Relaxed structures from a DFT study of these cases:
- Pt on Si's site with added H near the interface of SiO2 on Si(001)
- Pt on Si's site near the interface of SiO2 on Si(001)

They can include metastable forms and reference structures, such as a clean host or a free molecule. Learned potentials proposed many of the starting structures, and made any amorphous part.

A periodic cell (H6O86PtSi165, charge -1, net moment 3 μB), relaxed in HSE06:
258
Lattice="12.1738 0 0 0 12.1738 0 -0.3008 0.1299 29.8115" pbc="T T T"
O 0.972 8.332 0.034
O 5.985 6.081 0.133
Si 9.372 11.264 0.137
O 3.826 1.38 0.249
Si 2.466 8.955 0.425
O 10.439 10.121 0.518
Si 2.275 0.925 0.573
Si 5.304 1.918 0.725
Si 4.495 5.56 0.654
Si 7.469 6.626 0.703
Si 11.73 7.688 0.661
Si 7.132 10.572 0.662
Si 11.915 3.914 0.773
Si 9.569 3.3 0.934
O 9.868 0.338 1.017
Si 2.333 10.983 1.708
Si 3.526 7.345 1.842
Si 6.124 0.08 1.955
Si 1.126 2.437 1.977
Si 12.108 5.879 2.01
Si 7.213 8.595 1.961
Si 10.919 9.442 1.952
Si 4.83 3.741 2.083
Si 8.422 4.979 2.068
Si 9.666 1.404 2.244
Si 0.528 10.418 3.192
Si 4.182 11.561 3.169
Si 2.93 3.146 3.335
Si 1.775 6.646 3.28
Si 5.331 8.014 3.261
Si 6.648 4.29 3.429
Si 10.258 5.563 3.414
Si 9.05 9.095 3.355
Si 7.814 0.691 3.46
Si 11.592 1.78 3.467
Si 3.553 1.224 4.578
Si 1.135 8.551 4.566
Si 4.756 9.806 4.649
Si 10.886 3.679 4.706
Si 2.373 4.921 4.74
Si 5.997 6.183 4.659
Si 8.449 10.962 4.689
Si -0.042 12.111 4.744
Si 7.211 2.488 4.806
Si 9.661 7.349 4.785
Si 1.788 0.613 6.033
Si 5.338 1.841 6.033
Si 11.532 7.974 6.039
Si 2.937 9.159 5.993
Si 6.599 10.372 6.026
Si 9.075 3.075 6.089
Si 0.528 4.308 6.06
Si 4.208 5.534 6.056
Si 7.806 6.739 6.074
Si 10.267 11.555 6.063
Si 9.673 1.229 7.406
Si 1.149 2.458 7.38
Si 4.78 3.679 7.395
Si 8.438 4.904 7.42
Si -0.066 6.136 7.405
Si 3.571 7.356 7.395
Si 7.205 8.564 7.419
Si 10.886 9.758 7.435
Si 2.362 10.97 7.395
Si 5.991 12.202 7.387
Si 7.827 0.642 8.742
Si 11.496 1.857 8.747
Si 2.958 3.085 8.753
Si 6.61 4.273 8.76
Si 10.275 5.523 8.757
Si 1.758 6.726 8.761
Si 5.393 7.941 8.779
Si 9.043 9.146 8.776
Si 0.538 10.394 8.773
Si 4.179 11.582 8.753
Si -0.069 0.058 10.124
Si 3.561 1.249 10.1
Si 7.235 2.462 10.12
Si 10.902 3.691 10.107
Si 2.373 4.902 10.127
Si 5.992 6.089 10.132
Si 9.636 7.308 10.135
Si 1.128 8.548 10.105
Si 4.789 9.774 10.117
Si 8.44 11 10.104
Si 5.391 1.853 11.45
Si 2.963 9.128 11.444
Si 1.747 0.665 11.494
Si 9.065 3.109 11.467
Si 0.56 4.288 11.48
Si 4.173 5.506 11.523
Si 7.817 6.676 11.506
Si 11.479 7.915 11.456
Si 6.615 10.397 11.46
Si 10.264 11.627 11.459
Si 9.684 1.302 12.819
Si 4.792 3.643 12.849
Si -0.014 6.114 12.815
Si 7.2 8.55 12.781
Si 10.847 9.765 12.759
Si 2.331 10.951 12.762
Si 5.998 12.226 12.821
Si 1.189 2.495 12.896
Si 8.441 4.865 12.921
Si 3.522 7.34 12.86
Si 5.375 7.975 14.14
Si 9.004 9.199 14.103
Si 0.509 10.307 14.093
Si 4.144 11.542 14.115
Si 7.829 0.752 14.154
Si 11.498 1.907 14.21
Si 10.367 5.522 14.17
Pt 1.753 6.686 14.237
Si 3.045 3.022 14.301
Si 6.568 4.224 14.271
Si 9.735 7.41 15.421
Si 8.372 11.065 15.417
Si -0.097 12.145 15.403
Si 5.974 6.168 15.475
Si 1.053 8.512 15.539
Si 4.765 9.768 15.524
Si 3.591 1.089 15.606
Si 10.937 3.729 15.619
Si 2.513 4.914 15.595
Si 7.149 2.396 15.74
Si 7.948 6.599 16.619
Si 6.432 10.917 16.743
Si 10.28 11.435 16.708
Si 1.782 0.089 16.793
Si 2.817 9.347 16.799
Si 8.901 3.568 16.863
Si 0.704 4.318 16.921
Si 11.264 8.482 16.878
Si 5.533 1.034 16.978
Si 4.326 5.55 17.014
O 8.306 5.076 17.105
O 10.71 9.962 17.273
O 2.351 10.825 17.325
O 0.388 5.75 17.628
H 4.885 4.373 17.751
H 10.029 0.165 17.863
O 7.837 7.624 17.888
O 3.087 8.415 18.139
O 6.875 10.154 18.145
O 1.266 0.757 18.187
O 1.033 3.339 18.199
O 9.226 3.12 18.41
O 11.341 7.841 18.384
Si 4.157 7.292 18.629
Si 11.696 6.346 18.837
Si 7.027 8.677 18.788
Si 1.581 2.081 19.033
O 10.351 5.486 19.018
O 5.543 8.072 18.973
Si 4.603 1.326 19.19
O 3.192 2.169 19.239
Si 9.663 4.149 19.587
O 4.323 12.014 19.823
O 3.724 6.718 20.12
O 5.624 2.107 20.184
O 0.395 6.338 20.18
O 7.839 8.832 20.178
O 0.78 1.957 20.442
O 10.752 3.399 20.48
O 8.398 4.615 20.454
H 2.128 10.999 20.611
O 6.081 5.734 20.807
O 10.583 0.867 21.148
O 7.993 1.463 21.105
H 2.403 7.948 21.057
O 8.712 11.146 21.141
Si 3.459 11.391 21.066
Si 11.533 2.19 21.169
Si 4.703 6.359 21.375
Si 6.537 2.02 21.509
Si 7.263 4.913 21.53
Si 8.118 9.691 21.513
Si 9.107 0.437 21.663
Si 0.538 6.956 21.652
O 1.723 8.045 21.73
O 4.208 10.11 21.71
O 6.701 3.51 22.112
O 11.333 7.67 22.071
O 3.337 0.351 22.221
O 5.04 7.695 22.209
O 4.007 5.233 22.302
O 6.722 9.796 22.308
O 9.19 9.022 22.499
O 5.848 1.078 22.644
O 0.788 5.697 22.637
Si 5.234 9.25 22.593
O 11.773 2.651 22.703
O 7.769 5.806 22.785
Si 4.326 1.139 23.216
O 3.89 2.686 23.184
O 9.975 4.573 23.212
Si 10.381 8.239 23.221
O 9.038 0.524 23.281
Si 3.879 4.239 23.567
Si 11.01 3.508 23.84
Si 8.955 5.641 23.868
O 9.725 7.037 24.094
Si 1.083 5.314 24.165
O 11.256 9.154 24.237
O 5.001 9.418 24.197
O 2.466 4.521 24.279
O 11.304 0.242 24.488
Si 9.854 0.936 24.601
O 4.237 0.461 24.694
O 10.11 2.522 24.746
O -0.075 4.318 24.717
O 5.045 4.526 24.661
O 1.142 6.666 25.031
O 1.695 11.996 24.984
O 4.803 7.056 25.164
O 8.411 5.11 25.286
Si 5.435 8.51 25.467
O 7.058 8.504 25.639
Si 0.222 12.154 25.631
Si 11.174 9.371 25.846
Si 3.085 12.28 25.773
O 9.072 0.456 25.909
Si 4.948 5.61 25.857
O 9.588 9.414 26.132
O -0.246 10.742 26.309
Si 1.126 7.371 26.478
O 2.262 8.521 26.514
O 0.322 1.303 26.601
O 11.872 8.129 26.634
Si 8.072 9.27 26.649
O 2.912 1.393 26.75
O 6.285 5.727 26.741
O 3.303 11.008 26.739
Si 7.759 5.076 26.756
O 3.688 5.219 26.769
O 7.47 10.763 26.833
O 4.811 8.988 26.887
O 7.472 3.56 27.213
Si 8.295 12.104 27.201
Si 3.316 9.484 27.268
Si 1.565 1.923 27.484
O 1.758 3.544 27.639
O 1.402 6.2 27.582
O 7.296 1.048 27.778
Si 2.491 5 27.819
O 8.724 5.893 27.773
O 8.162 8.48 28.052
Si 7.299 2.524 28.432
O 9.332 11.729 28.381
Si 8.736 7.16 28.815
O 1.288 1.213 28.912
O 3.009 9.389 28.854
H -0.166 4.277 29.172
H 6.046 10.487 29.23
O 5.904 2.597 29.265
O 3.177 5.172 29.276
O 10.263 7.433 29.349
O 8.564 2.824 29.381

A periodic cell (H6O86PtSi165, charge -2), relaxed in HSE06:
258
Lattice="12.1738 0 0 0 12.1738 0 -0.3008 0.1299 29.8115" pbc="T T T"
O 0.971 8.332 0.028
O 5.986 6.082 0.128
Si 9.37 11.262 0.133
O 3.828 1.381 0.236
Si 2.466 8.955 0.423
O 10.44 10.124 0.514
Si 2.277 0.925 0.566
Si 5.304 1.918 0.72
Si 4.497 5.56 0.655
Si 7.469 6.624 0.705
Si 11.729 7.688 0.659
Si 7.131 10.569 0.658
Si 11.917 3.917 0.768
Si 9.571 3.303 0.931
O 9.863 0.344 1.002
Si 2.331 10.984 1.702
Si 3.526 7.345 1.84
Si 6.123 0.08 1.948
Si 1.131 2.437 1.968
Si 12.108 5.88 2.008
Si 7.214 8.595 1.961
Si 10.918 9.442 1.95
Si 4.833 3.74 2.081
Si 8.423 4.979 2.068
Si 9.667 1.405 2.237
Si 0.528 10.416 3.188
Si 4.179 11.562 3.161
Si 2.932 3.147 3.33
Si 1.774 6.646 3.279
Si 5.331 8.013 3.261
Si 6.65 4.286 3.43
Si 10.258 5.563 3.413
Si 9.05 9.097 3.355
Si 7.814 0.692 3.452
Si 11.596 1.777 3.455
Si 3.554 1.225 4.571
Si 1.134 8.551 4.564
Si 4.751 9.81 4.642
Si 10.893 3.673 4.696
Si 2.374 4.92 4.738
Si 5.998 6.18 4.66
Si 8.447 10.967 4.688
Si -0.043 12.11 4.737
Si 7.213 2.482 4.804
Si 9.661 7.35 4.785
Si 1.787 0.613 6.022
Si 5.337 1.835 6.031
Si 11.531 7.977 6.04
Si 2.937 9.159 5.991
Si 6.591 10.379 6.017
Si 9.085 3.066 6.078
Si 0.527 4.307 6.057
Si 4.209 5.529 6.057
Si 7.806 6.739 6.075
Si 10.266 11.562 6.062
Si 9.679 1.232 7.417
Si 1.146 2.452 7.373
Si 4.78 3.67 7.393
Si 8.454 4.893 7.404
Si -0.066 6.136 7.402
Si 3.571 7.354 7.392
Si 7.192 8.572 7.406
Si 10.883 9.767 7.432
Si 2.363 10.977 7.387
Si 5.985 12.2 7.394
Si 7.824 0.643 8.747
Si 2.954 3.066 8.746
Si 6.63 4.256 8.737
Si 11.502 1.873 8.761
Si 10.275 5.525 8.757
Si 1.757 6.724 8.757
Si 5.393 7.938 8.778
Si 9.025 9.16 8.758
Si 0.538 10.415 8.762
Si 4.173 11.569 8.763
Si -0.066 0.071 10.135
Si 3.554 1.236 10.111
Si 7.244 2.464 10.128
Si 10.93 3.716 10.13
Si 2.381 4.885 10.11
Si 6.025 6.07 10.095
Si 9.605 7.324 10.104
Si 1.118 8.564 10.078
Si 4.758 9.753 10.134
Si 8.428 10.998 10.11
Si 11.435 7.965 11.392
Si 1.746 0.662 11.529
Si 5.393 1.839 11.453
Si 9.082 3.127 11.471
Si 0.58 4.363 11.515
Si 4.226 5.454 11.457
Si 7.816 6.674 11.502
Si 2.938 9.059 11.465
Si 6.596 10.376 11.462
Si 10.253 11.645 11.459
Si 10.812 9.778 12.749
Si 9.693 1.32 12.825
Si 0.091 6.303 12.783
Si 3.42 7.158 12.804
Si 7.127 8.517 12.792
Si 2.287 10.899 12.78
Si 5.981 12.204 12.82
Si 1.216 2.536 12.92
Si 4.814 3.629 12.854
Si 8.509 4.894 12.932
Si 7.823 0.75 14.137
Si 5.265 7.891 14.117
Si 8.96 9.189 14.083
Si 0.452 10.27 14.139
Si 4.12 11.501 14.108
Si 11.512 1.932 14.221
Si 10.467 5.619 14.156
Si 6.608 4.224 14.259
Pt 1.763 6.668 14.32
Si 3.078 3.053 14.354
Si 9.749 7.459 15.442
Si 8.343 11.054 15.392
Si -0.128 12.145 15.408
Si 5.975 6.143 15.478
Si 4.706 9.71 15.512
Si 3.577 1.062 15.584
Si 10.995 3.791 15.602
Si 0.921 8.444 15.589
Si 7.171 2.393 15.732
Si 2.646 4.963 15.682
Si 7.952 6.606 16.594
Si 6.396 10.884 16.707
Si 10.223 11.471 16.715
Si 8.942 3.59 16.83
Si 2.737 9.294 16.786
Si 1.768 12.237 16.786
Si 5.526 1.014 16.949
Si 0.775 4.359 16.934
Si 11.214 8.575 16.959
O 8.329 5.088 17.089
Si 4.434 5.483 17.116
O 2.324 10.793 17.321
O 10.611 10.03 17.396
O 0.382 5.763 17.663
H 9.934 0.266 17.807
H 5.092 4.406 17.921
O 7.798 7.606 17.885
O 3.071 8.376 18.131
O 6.869 10.15 18.12
O 1.275 0.751 18.185
O 1.03 3.347 18.217
O 9.262 3.134 18.383
O 11.297 7.865 18.438
Si 4.166 7.288 18.637
Si 7.014 8.681 18.778
Si 11.685 6.368 18.853
Si 1.586 2.081 19.023
O 5.525 8.108 19.019
O 10.342 5.508 19.059
Si 4.606 1.315 19.164
O 3.198 2.16 19.241
Si 9.668 4.149 19.577
O 4.33 12.006 19.82
O 3.719 6.728 20.138
O 5.63 2.092 20.167
O 0.398 6.354 20.192
O 7.845 8.842 20.162
O 0.785 1.949 20.439
O 8.387 4.58 20.445
O 10.747 3.394 20.483
H 2.132 10.988 20.605
O 6.082 5.736 20.808
O 7.998 1.467 21.107
H 2.412 7.944 21.076
O 8.714 11.149 21.139
Si 3.463 11.386 21.055
O 10.589 0.864 21.154
Si 11.54 2.188 21.16
Si 4.706 6.363 21.377
Si 6.534 2.015 21.494
Si 7.26 4.901 21.519
Si 8.12 9.692 21.498
Si 9.111 0.439 21.659
Si 0.547 6.959 21.662
O 4.21 10.11 21.715
O 1.738 8.04 21.756
O 6.684 3.504 22.106
O 11.345 7.674 22.089
O 3.333 0.346 22.215
O 5.05 7.691 22.224
O 4.016 5.233 22.309
O 6.728 9.794 22.303
O 9.193 9.023 22.488
O 5.846 1.072 22.633
O 0.79 5.692 22.643
Si 5.241 9.25 22.589
O 11.781 2.649 22.699
O 7.775 5.79 22.776
Si 4.325 1.133 23.205
O 3.889 2.682 23.189
O 9.989 4.578 23.215
Si 10.377 8.242 23.221
O 9.037 0.522 23.28
Si 3.886 4.236 23.567
Si 11.02 3.505 23.834
Si 8.957 5.639 23.861
O 9.715 7.042 24.092
Si 1.088 5.308 24.166
O 11.246 9.161 24.242
O 5.01 9.422 24.196
O 2.474 4.52 24.284
O 11.304 0.237 24.486
Si 9.855 0.935 24.596
O 4.238 0.454 24.685
O 10.115 2.52 24.74
O -0.065 4.307 24.72
O 5.049 4.52 24.666
O 1.142 6.66 25.035
O 1.695 11.991 24.98
O 4.807 7.055 25.161
O 8.411 5.11 25.281
Si 5.438 8.51 25.463
O 7.061 8.502 25.64
Si 0.223 12.153 25.628
Si 3.088 12.277 25.765
O 9.075 0.457 25.906
Si 4.951 5.61 25.855
Si 11.173 9.373 25.85
O 9.589 9.415 26.146
O -0.245 10.744 26.312
Si 1.128 7.369 26.479
O 2.264 8.52 26.509
O 0.325 1.305 26.594
O 11.875 8.13 26.635
O 2.915 1.391 26.74
O 6.288 5.729 26.74
Si 8.07 9.271 26.653
O 3.305 11.006 26.734
Si 7.762 5.078 26.751
O 3.691 5.225 26.769
O 7.468 10.765 26.828
O 4.812 8.986 26.883
O 7.474 3.561 27.208
Si 8.296 12.104 27.197
Si 3.318 9.482 27.264
Si 1.57 1.922 27.477
O 1.763 3.543 27.632
O 1.404 6.2 27.584
O 7.3 1.051 27.773
Si 2.494 5 27.819
O 8.725 5.897 27.767
O 8.155 8.48 28.056
Si 7.301 2.527 28.429
O 9.332 11.723 28.374
Si 8.735 7.16 28.817
O 3.009 9.388 28.849
O 1.292 1.21 28.902
H -0.168 4.281 29.167
H 6.049 10.484 29.224
O 5.905 2.598 29.258
O 3.179 5.169 29.275
O 10.263 7.436 29.344
O 8.567 2.83 29.374

A periodic cell (H7O86PtSi165, charge +1), relaxed in r2SCAN:
259
Lattice="12.1738 0 0 0 12.1738 0 -0.3008 0.1299 29.8115" pbc="T T T"
O 0.992 8.323 0.007
O 5.997 6.065 0.11
Si 9.384 11.244 0.107
O 3.838 1.38 0.221
Si 2.487 8.946 0.406
Si 2.286 0.919 0.539
O 10.44 10.081 0.478
Si 4.508 5.547 0.641
Si 11.752 7.672 0.63
Si 7.139 10.559 0.627
Si 5.316 1.915 0.703
Si 11.933 3.903 0.731
Si 7.486 6.612 0.674
Si 9.585 3.277 0.892
O 9.902 0.294 1.018
Si 2.348 10.977 1.684
Si 3.543 7.335 1.829
Si 6.139 0.07 1.927
Si 1.14 2.428 1.95
Si 7.227 8.584 1.935
Si 10.93 9.425 1.922
Si 8.438 4.957 2.037
Si 12.127 5.863 1.983
Si 4.845 3.73 2.075
Si 9.686 1.387 2.218
Si 4.199 11.552 3.149
Si 5.351 8.003 3.245
Si 0.538 10.409 3.163
Si 2.943 3.132 3.318
Si 1.789 6.633 3.261
Si 9.063 9.089 3.333
Si 7.829 0.681 3.436
Si 11.608 1.773 3.448
Si 6.668 4.275 3.415
Si 10.272 5.548 3.386
Si 1.147 8.542 4.543
Si 3.569 1.211 4.564
Si 6.016 6.171 4.646
Si 4.777 9.796 4.635
Si 10.903 3.67 4.689
Si 2.386 4.909 4.725
Si 8.466 10.957 4.675
Si -0.027 12.099 4.723
Si 7.228 2.471 4.793
Si 9.674 7.337 4.759
Si 1.8 0.598 6.016
Si 5.353 1.82 6.025
Si 0.541 4.297 6.047
Si 4.225 5.517 6.041
Si 11.543 7.964 6.019
Si 2.951 9.146 5.974
Si 6.62 10.363 6.019
Si 9.095 3.061 6.075
Si 7.826 6.729 6.063
Si 10.284 11.552 6.053
Si 9.693 1.225 7.408
Si 1.159 2.441 7.365
Si 4.8 3.663 7.383
Si 8.46 4.891 7.406
Si -0.053 6.129 7.39
Si 3.589 7.343 7.378
Si 7.231 8.552 7.416
Si 10.898 9.747 7.421
Si 2.377 10.955 7.383
Si 6.003 12.183 7.392
Si 7.842 0.635 8.741
Si 2.974 3.054 8.732
Si 6.638 4.253 8.745
Si 1.773 6.712 8.746
Si 11.519 1.855 8.757
Si 10.295 5.517 8.754
Si 5.41 7.929 8.768
Si 9.068 9.141 8.786
Si 0.546 10.391 8.757
Si 4.181 11.556 8.76
Si 3.572 1.23 10.101
Si 7.259 2.455 10.124
Si 10.919 3.7 10.121
Si 2.396 4.875 10.096
Si 6.039 6.078 10.103
Si 1.143 8.54 10.085
Si 4.795 9.741 10.133
Si 8.442 10.992 10.108
Si -0.063 12.216 10.127
Si 9.655 7.29 10.15
Si 5.409 1.832 11.444
Si 1.753 0.641 11.497
Si 9.09 3.112 11.485
Si 0.609 4.278 11.493
Si 4.232 5.443 11.461
Si 7.831 6.675 11.526
Si 11.514 7.934 11.471
Si 2.946 9.101 11.466
Si 6.613 10.389 11.472
Si 10.258 11.633 11.462
Si 9.688 1.301 12.839
Si 4.845 3.628 12.842
Si 0.044 6.114 12.835
Si 3.531 7.21 12.81
Si 7.163 8.539 12.798
Si 10.791 9.757 12.765
Si 2.325 10.93 12.793
Si 5.989 12.217 12.832
Si 1.194 2.467 12.91
Si 8.487 4.879 12.94
Si 8.961 9.194 14.146
Si 0.443 10.34 14.081
Si 4.123 11.572 14.146
Si 7.816 0.761 14.157
Si 11.496 1.903 14.244
Si 10.413 5.556 14.238
Si 5.329 7.958 14.179
Si 3.057 3.069 14.273
Si 6.603 4.229 14.296
Pt 1.747 6.948 14.297
Si 8.333 11.08 15.429
Si 2.472 5.01 15.504
Si 5.983 6.167 15.5
H 0.522 7.115 15.525
Si 9.733 7.444 15.495
Si -0.142 12.135 15.475
Si 3.579 1.142 15.637
Si 4.742 9.783 15.553
Si 10.929 3.726 15.668
Si 7.153 2.393 15.763
Si 0.879 8.711 15.765
Si 7.942 6.6 16.678
Si 1.763 0.144 16.82
Si 6.414 10.93 16.786
Si 10.178 11.513 16.781
Si 8.888 3.56 16.911
Si 0.682 4.41 16.93
Si 2.836 9.39 16.89
Si 5.526 1.06 17.013
Si 4.27 5.634 16.992
O 8.282 5.069 17.141
Si 11.098 8.616 17.085
O 2.337 10.873 17.357
O 10.491 10.062 17.496
H 4.624 4.338 17.65
O 0.36 5.854 17.616
H 9.918 0.351 17.838
O 7.839 7.634 17.932
O 1.242 0.846 18.19
O 1.141 3.444 18.165
O 3.058 8.456 18.22
O 6.876 10.168 18.175
O 9.225 3.11 18.447
O 11.271 7.89 18.528
Si 4.137 7.318 18.69
Si 7.026 8.693 18.838
Si 11.677 6.371 18.889
Si 1.606 2.163 19.044
O 10.347 5.479 18.991
O 5.532 8.09 18.98
Si 4.618 1.354 19.225
O 3.216 2.209 19.247
Si 9.655 4.161 19.618
O 4.33 12.027 19.809
O 5.644 2.14 20.199
O 0.414 6.314 20.197
O 3.711 6.716 20.153
O 7.839 8.837 20.217
O 0.794 2.056 20.436
O 8.381 4.651 20.446
O 10.758 3.447 20.515
H 2.14 11.018 20.595
O 6.059 5.727 20.811
O 10.612 0.896 21.128
O 8.023 1.496 21.083
H 2.412 7.962 21.117
O 8.73 11.166 21.118
Si 3.468 11.401 21.066
Si 11.546 2.229 21.193
Si 4.701 6.363 21.419
Si 6.569 2.036 21.526
Si 7.259 4.935 21.549
Si 8.136 9.722 21.544
Si 9.132 0.459 21.648
Si 0.542 6.933 21.686
O 4.218 10.112 21.689
O 1.709 8.045 21.769
O 6.726 3.524 22.142
O 11.318 7.632 22.07
O 3.356 0.369 22.208
O 5.066 7.717 22.206
O 6.734 9.839 22.327
O 3.997 5.255 22.351
O 9.215 9.054 22.52
O 5.878 1.069 22.636
Si 5.247 9.275 22.603
O 11.786 2.669 22.729
O 0.803 5.667 22.656
O 7.773 5.853 22.778
Si 4.354 1.14 23.216
O 3.922 2.69 23.175
O 9.973 4.588 23.206
Si 10.398 8.242 23.236
O 9.048 0.537 23.262
Si 3.883 4.232 23.605
Si 11.001 3.524 23.862
Si 8.955 5.661 23.87
O 9.73 7.053 24.119
Si 1.087 5.301 24.197
O 11.305 9.149 24.231
O 4.996 9.439 24.201
O 2.46 4.482 24.315
O 11.315 0.248 24.462
Si 9.861 0.937 24.592
O 4.265 0.45 24.685
O 5.055 4.513 24.693
O 10.096 2.528 24.751
O -0.093 4.332 24.753
O 1.158 6.666 25.041
O 1.715 11.997 24.965
O 4.822 7.055 25.13
O 8.39 5.109 25.27
Si 5.451 8.508 25.455
O 7.079 8.491 25.602
Si 0.238 12.164 25.607
Si 11.196 9.383 25.841
Si 3.105 12.277 25.763
O 9.073 0.439 25.889
Si 4.958 5.627 25.868
O 9.603 9.43 26.1
O -0.229 10.758 26.302
Si 1.134 7.379 26.488
O 2.278 8.524 26.509
O 0.332 1.324 26.566
O 11.88 8.141 26.645
Si 8.088 9.262 26.619
O 2.93 1.399 26.732
Si 7.757 5.072 26.748
O 3.329 11.007 26.734
O 3.685 5.267 26.775
O 6.291 5.749 26.762
O 7.466 10.747 26.82
O 4.838 8.974 26.884
O 7.466 3.55 27.188
Si 8.291 12.09 27.18
Si 3.343 9.481 27.258
Si 1.576 1.932 27.455
O 1.766 3.552 27.618
O 1.394 6.212 27.605
O 7.284 1.029 27.758
Si 2.488 5.011 27.818
O 8.748 5.867 27.761
O 8.186 8.466 28.023
Si 7.301 2.51 28.403
O 9.342 11.727 28.357
Si 8.758 7.147 28.788
O 1.293 1.212 28.884
O 3.043 9.383 28.85
H -0.14 4.271 29.134
H 6.044 10.471 29.2
O 5.913 2.607 29.25
O 8.581 2.788 29.347
O 3.174 5.151 29.284
O 10.288 7.415 29.323
